near-interface dangling-bond defect on a Si atom bonded to three O atoms, in SiO₂ on (001) silicon (model 2), 2.6 Å into the amorphous SiO2 from interface 1, total charge 0, reaction: Si• + NH3 → Si-NH2 + H by LC-ωPBE (remark: one path at one site in one model; the released atom ends up bonded, not free; an end point may not be fully relaxed; not checked against measurements) => initial-state energy, EIS, with the lone neutral dangling bond and NH₃ in the gas phase as the energy zero 0.53 eV
NiCp2 adsorbed on Si(100)-(2×1), with one H on each dimer atom, coverage 0.85 per nm², intact by ωB97M-V//r2SCAN+rVV10 (remark: not checked against measurements; at best metastable, as a reacted form is lower in r2SCAN+rVV10) => adsorption energy (negative if bound) -0.60 eV
Ag_B in free-standing monolayer h-BN by HSE06 hybrid DFT (remark: may be a broken-symmetry spin state; such sites, shapes and spins missed their lab check) => total magnetic moment (spin only) in charge state +1 1 μ_B
AlBrI* ⟶ AlI* + Br* at the Al-terminated (110) facet of γ-phase TiAl by harmonic transition-state theory on r2SCAN+rVV10//rev-vdW-DF2 (remark: the same calculation in rev-vdW-DF2 missed its lab check on barriers; the slab's lower magnetic state isn't used) => log10 kf(200 °C) in s⁻¹ 8.8, log10 kf(300 °C) in s⁻¹ 9.4, log10 kf(400 °C) in s⁻¹ 9.9, log10 of the backward rate constant in site⁻¹ s⁻¹ at 300 °C and unit coverages 11.4
thermal (plasma-free) ALD of Rh on Rh(111), Rh(CH₂CHCH₂)₃ + (CH₃)₃CNH₂ chemistry, doses: 10 Pa for 2 s then 100 Pa for 10 s, with 5 s purges by a mean-field microkinetic model on RPBE//rev-vdW-DF2 (worse than guessing on published processes) (remark: this model missed its lab check; the model has no sink for the precursor's carbon, so any that stays limits growth; no growth of Rh; that may be false, as this functional puts deposition too far uphill) => net per-cycle Rh growth at 100 °C 0.00 atoms/nm², net per-cycle Rh growth at 200 °C 0.00 atoms/nm², net per-cycle Rh growth at 300 °C 0.00 atoms/nm²
Si₂₇C₁₈O₄₅H₅₄ model of organosilicate glass (SiCOH) with a methyl-to-silicon ratio of 2:3, one HF molecule by rev-vdW-DF2 on r2SCAN+rVV10 geometries (remark: not checked against measurements; the glass is a bond-switching model) => median lowest-site insertion energy E_ins (5 cells, free-gas reference, negative = bound) -0.52 eV
amorphous Si₃N₄ film surface with NH₂ and NH site densities of 4.3 and 4.3 nm⁻², respectively, reaction N-H* + HfCp(NMe2)3 → N-Hf(C5H5)(NMe2)2* + HNMe2 (HfCp(NMe2)3 = (cyclopentadienyl)tris(dimethylamido)hafnium) at a full inhibitor layer of 1,2,4-triazole (bound by triazole + NH2* → C2H2N3* + NH3; 3.4 per nm²), less one molecule per cell,, 1.16 nm² cell by optB88-vdW//r2SCAN+rVV10 (remark: not checked against measurements; a lower path may exist; an unconfirmed saddle; its edge-sharing tetrahedra may be unusually reactive; one patch of a glass that a learned potential made; the slab has a lower form) => ΔE‡ relative to the separated reactants 0.06 eV, barrier height measured from the adsorbed state 1.48 eV, shift of the transition-state energy by the inhibitor, inhibited less uninhibited surface, each at its best site 0.67 eV
a-C:H with 36 at.% H (modeled as C₉₆H₅₄), one Kr atom, at one cell's bottleneck, in a ring of 24 C atoms, centred 1.75 Å from the nearest atom of the undisturbed glass, closest contact Kr to H 2.17 Å by r2SCAN on r2SCAN+rVV10 geometries (remark: not checked against measurements; the glass is a bond-switching model) => energy barrier for permeation from the gas phase to the highest saddle point on the most favourable path through the glass 2.51 eV, diffusion barrier (highest point on the lowest-barrier path through the glass, relative to the lowest-energy site) 2.49 eV
InGaZnO₄ in the amorphous phase, nearest metal to an H on metal at an O vacancy holding one H (charge -1; with two electrons trapped on metals) by HSE06 ΔSCF on r2SCAN geometries (remark: not checked against measurements; a learned potential made the glass; without the cell's charged background, about 0.2 eV higher per unit of positive charge; most sites may ionize in a larger cell; some sites include a lasting rearrangement of the glass; most sites are probably less stable than at charge +1) => mean shift in Ga 2p core-electron binding energy (ΔCEBE) across 18 sites where the atom is gallium, measured from that element's average in the defect-free film -0.19 eV, lowest shift in Ga 2p core-electron binding energy (ΔCEBE) among 18 gallium sites, measured from the gallium mean in the defect-free film -0.52 eV, shift in Ga 2p core-electron binding energy (ΔCEBE) from the Ga average of the film without defects, maximum of 18 gallium sites 0.20 eV, Ga 2p core-level shift (CLS) from the mean Ga 2p binding energy of the defect-free film, averaged over the 11 sites with 3 O and 1 H nearest neighbours -0.11 eV, Ga 2p core-level shift (CLS) from the mean Ga 2p binding energy of the defect-free film, averaged over the 6 sites with 4 O and 1 H nearest neighbours -0.30 eV, mean shift in In 3d core-electron binding energy (ΔCEBE) across 13 sites where the atom is indium, measured from that element's average in the defect-free film -0.21 eV
bare TiN(100), reaction [C6H6N]* + Ru(EtCp)2 → EtCp* + [C6H6N]Ru(EtCp) (Ru(EtCp)2 = bis(ethylcyclopentadienyl)ruthenium) at a full inhibitor layer of aniline (bound by aniline → C6H6N* + ½ H2; 4.5 per nm²), 1.78 nm² cell by rev-vdW-DF2//r2SCAN+rVV10 (remark: not checked against measurements; from a constrained structure, not a true saddle) => ΔE‡ relative to the separated reactants 6.58 eV, barrier height measured from the adsorbed state 7.07 eV
gaseous ZrI⁺, cation of: zirconium monoiodide by ωB97M-V//ωB97X-D3(BJ) => ground-state spin multiplicity (2S + 1) 3
RuCp2/Pd(111) (clean surface), coverage 0.95 per nm², intact by r2SCAN+rVV10 => slab deformation energy 0.03 eV, adsorbate deformation energy 0.06 eV, adsorbate-surface interaction energy relative to the deformed fragments -1.36 eV, ΔEc,nl on adsorption (nonlocal dispersion term) -0.67 eV